Computed values

Q: What does PBE give for Si replacing Sb in HgSb2O6 (space group P-31m) (site fraction 1/6)?
A: The substitution energy is -1.51 eV.